CuMgInTe3 (Cm) by HSE06 → volume 31.6 Å³/atom